DFT (PBEsol) run on boron at the Σ7 (321)[-111] symmetric tilt grain boundary in body-centered cubic tungsten, Γ = 1/0.94 atoms/nm² (remark: the same calculation in r2SCAN missed its lab check) finished: minimum segregation energy over all sites, relative to an interstitial site in bulk W (negative if bound) = -3.49 eV